First-principles data

Compound	System	Theory	Remark	Result
thermal ALD of Mo on Mo(110) from MoH2(EtCp)2, then CH3CH2I, then H2	doses: 10 Pa for 2 s then 100 Pa for 10 s then 100 Pa for 10 s, with 5 s purges	a mean-field microkinetic model on r2SCAN+rVV10//rev-vdW-DF2 (worse than guessing on published processes)	this model missed its lab check; the precursor already loosens a ligand as it lands; the model has no sink for the precursor's carbon, so any that stays limits growth; no growth of Mo, with solid C favoured; that may be false, as this functional puts deposition too far uphill	net Mo growth per cycle (300 °C) 0.00 atoms/nm²
thermal ALD of Mo3Si on Si-terminated Mo3Si(110) from Mo((CH3)3CN)2(N(CH3)2)2, then Si2H6	doses: 10 Pa for 2 s then 100 Pa for 10 s, with 5 s purges	a mean-field microkinetic model on r2SCAN+rVV10//rev-vdW-DF2 (worse than guessing on published processes)	this model missed its lab check; growth from the precursor alone may be false; the model has no sink for the precursor's carbon, so any that stays limits growth; saturation is unsure, as dense layers rebuild the surface; unlimited, CVD-like growth from an endless supply of gas, off the film's composition, with solid Si3N4 favoured; the precursor alone deposits more if its residues can form a compound	net Mo growth per cycle (400 °C) 1.7 atoms/nm²; net Si growth per cycle (400 °C) 3.3 atoms/nm²
thermal ALD of MoSi2 on Si-terminated tetragonal MoSi2(112) from MoCl5, then Si3H8	doses: 10 Pa for 2 s then 100 Pa for 10 s, with 5 s purges	a mean-field microkinetic model on RPBE//rev-vdW-DF2 (worse than guessing on published processes)	this model missed its lab check; some by-products' volatility is assumed; saturation is unsure, as dense layers rebuild the surface; etching; that may be false, as this functional puts deposition too far uphill; the amount may depend on the film's assumed reach	net Mo growth per cycle (200 °C) -4.6 atoms/nm²; net Si growth per cycle (200 °C) -9.1 atoms/nm²; net Mo growth per cycle (300 °C) -5.0 atoms/nm²; net Si growth per cycle (300 °C) -10 atoms/nm²; net Mo growth per cycle (400 °C) -5.0 atoms/nm²; net Si growth per cycle (400 °C) -10 atoms/nm²